W (Im-3m, no. 229), periodically ordered alloy containing 1 Cr_W per 16 W lattice sites, neutral W15Cr supercell, space group Pm-3m, uniaxial tension along [100], transverse stresses relaxed | RPBE | true stress in tension at 15% strain: 26.5 GPa | true stress in tension at 17.5% strain: 25.6 GPa
an N vacancy with added H near the interface of SiO2 on the polar faces of GaN, 5.9 Å into the GaN from interface 2, the N face, (000-1), of GaN against SiO2 | r2SCAN (remark: one site in one model; a metastable level in HSE06; the passivant doesn't stay bonded at the defect; an unsure charge correction; its depth differs with its charge; the same calculation in HSE06 missed its lab check) | thermodynamic charge transition level ε(+4/+3) referenced to the GaN valence band maximum: 0.15 eV
bare monoclinic HfO2(-111), reaction AlMe2Cl → AlMeCl* + Me* (dissociative adsorption), 1.31 nm² cell | HSE06-D3(BJ)//r2SCAN+rVV10 (remark: not checked against measurements) | E(pre-reaction complex) − E(surface) − E(gas-phase reactant): -3.06 eV | reaction energy referenced to the separated reactants, for the most favorable site found: -2.68 eV
decomposition of surface-bound IrCl(CO)3 to surface-bound Ir(CO)3 and Cl on Ir(111) with 3.9 coadsorbed C2H5 per nm², slab area 1.03 × 10⁻¹⁴ cm² per cell | optB88-vdW//rev-vdW-DF2 (remark: the same calculation in rev-vdW-DF2 missed its lab check on clean surfaces' barriers; the layer rearranges into a higher form than its reference, and a lower one may exist; an adsorbed state may be short-lived; it may split as it lands; the saddle has no imaginary mode on a rigid slab) | activation energy (E_a) relative to the adsorbed reactant state: 0.29 eV
adsorbate-free wurtzite-structure ZnO(10-10), ordered monolayer of the thiol C11H24OS (R-SH → RS* + H*, R = 11-hydroxyundecyl, H* on a surface anion), coverage 3.98 molecules nm⁻², 2 per surface cell | rev-vdW-DF2 | total number of gauche linkages in the tails: 0 per cell | average number of bonds between adsorbate and surface, N_b: 1.5 per molecule | average S(molecule)–Zn(surface) bond distance: 2.34 Å
Si-N cleavage reaction in the SiN_x wet etch by aqueous H3PO4 (model cluster Si(NH2)2(OH)-NHSiH3), 1 M etchant plus 2 more explicit water molecules, associative channel, second alternative to the lowest channel identified | PBE0-D3(BJ)/SMD//B3LYP-D4 (remark: this method missed its lab check; rough, as a constrained structure stands in for a saddle; ωB97M-V's Si-N barriers are far below those from measured etch rates) | Gibbs free energy barrier at 25 °C (largest rise from the reactants or any preceding minimum): 53.4 kJ mol⁻¹
amorphous In-Ga-Zn-O (In:Ga:Zn = 3:2:1), Ga atom (bonded to 5 O; 2.49 Å from the defect) at interstitial H (charge -1; as a hydroxyl; nearest metals Ga at 2.5 Å, In at 2.7 Å, In at 2.9 Å, In at 2.9 Å and In at 3.0 Å) | LAK on r2SCAN geometries (remark: such values missed their lab check; a learned potential made the glass; it may ionize in a larger cell; metals trap two of the electrons, and in HSE06 such forms are almost never as stable as charge +1; includes a lasting rearrangement of the glass) | C_Q(⁷¹Ga): -13.1 MHz
α-cristobalite SiO2(101) with 4.9 single silanols per nm², reaction O-Ta(NMe2)3(OH)* + H2O → O-Ta(NMe2)2(OH)2* + HNMe2 (co-reactant's ligand exchange; following O-H* + Ta(NMe2)5 → O-Ta(NMe2)4* + HNMe2 and then O-Ta(NMe2)4* + H2O → O-Ta(NMe2)3(OH)* + HNMe2; the grafted Ta is bonded to one O of the surface), 1.63 nm² cell | HSE06-D3(BJ)//r2SCAN+rVV10 (remark: r2SCAN+rVV10 missed its lab check on barriers) | barrier height ΔE‡ referenced to the adsorbed reactant state: 0.56 eV | ΔE‡ relative to separated reactants: -0.37 eV | activation barrier for the reverse reaction, starting from the adsorbed products: 1.09 eV | largest energy rise from any state to any later state along the reaction coordinate, including product desorption: 0.98 eV
amorphous InGaZnO4 cooled from the melt at 3 K/ps, O atom (bonded to 1 In and 2 Ga; 3.37 Å from the defect) at interstitial H (charge +1; as a hydroxyl; nearest metals Ga at 2.4 Å, Zn at 2.5 Å, In at 2.9 Å, Zn at 3.0 Å and Ga at 3.3 Å) | r2SCAN (remark: such values missed their lab check; a learned potential made the glass) | C_Q(¹⁷O): -4.13 MHz | η_Q: 0.82
a free-standing (101) film of 6 cation layers cut from rutile (P42/mnm) GeO2, 2×1 cell, with 2 HF taken up on each face per 46 Å² cell | r2SCAN on r2SCAN+rVV10 geometries (remark: not checked against measurements) | surface energy per unit area (mean of both faces, relative to the crystal and free HF at 0 K): 0.41 J m⁻² | energy relative to bulk rutile (P42/mnm) and isolated HF at 0 K: 99.9 meV per cation | ΔE_ads per HF vs. the bare slab (exothermic if negative): -1.990 eV
La_Hf–V_O pair at the 180° domain wall lying in the (100) plane of the polar o-phase (Pca2₁) of HfO2, tetragonal pattern inverted, polar layers in register, defect in charge state +1 at (0, 0, 0) and (-0.25, -0.25, 0.25) (non-polar parent cell), 3-fold O site, wall coverage 1 per 51 Å², O-crossing path for wall motion through the cation plane | r2SCAN+rVV10 (remark: not checked against measurements; the wall slides freely from some places; a well on the path isn't counted; uncorrected for its images' field, which can attract the wall) | overall activation energy for the domain wall to cross the defect, easier direction: 1.171 eV | E_a for domain-wall motion past the defect (overall, hard direction): 1.303 eV
O vacancy decorated with 2 H atoms near the amorphous Al2O3/amorphous SiO2 interface, z = 2.6 Å into amorphous Al2O3, with z = 0 at interface 1 | TASK (remark: one site in one model; the passivant doesn't stay bonded at the defect; includes a wider rearrangement of the stack; an unsure charge correction; the same calculation in HSE06 missed its lab check) | ε(+4/+2) − E_VBM, a-Al2O3: 0.75 eV